{"compound": "Hf2Nb2C3", "space_group": "C2/m, monoclinic", "method": "r2SCAN", "volume [Å³/atom]": 13.4}
{"compound": "Ag11CrV12F72", "space_group": "C2/m, monoclinic", "method": "r2SCAN", "volume [Å³/atom]": 15.0}
{"compound": "NiGa2O4", "space_group": "Imma", "method": "HSE06", "volume [Å³/atom]": 10.1}
{"compound": "Hg8Cd7MoTe8Se8", "space_group": "P1, triclinic", "method": "r2SCAN+rVV10", "volume [Å³/atom]": 31.3}
{"compound": "spinel CdGa2O4", "space_group": "Fd-3m", "method": "r2SCAN", "volume [Å³/atom]": 11.4}
{"compound": "Ag2CdSiSe3S", "space_group": "Cm", "method": "r2SCAN+rVV10", "volume [Å³/atom]": 24.3}
{"compound": "SrSnP", "space_group": "P4/nmm", "method": "r2SCAN+rVV10", "volume [Å³/atom]": 28.3}
{"compound": "Er2TeS2", "space_group": "Pnma", "method": "r2SCAN+rVV10", "volume [Å³/atom]": 23.3}
{"compound": "Mg4In5Ga", "space_group": "P-1, triclinic", "method": "r2SCAN+rVV10", "volume [Å³/atom]": 22.2}
{"compound": "Cu2MgSnTe4", "space_group": "I-42m", "method": "HSE06", "volume [Å³/atom]": 30.2}
{"compound": "Ga17AlO18(AsO4)6", "space_group": "P1, triclinic", "method": "r2SCANh", "volume [Å³/atom]": 11.4}
{"compound": "SrLaAgS3", "space_group": "C2/m, monoclinic", "method": "r2SCAN", "volume [Å³/atom]": 25.2}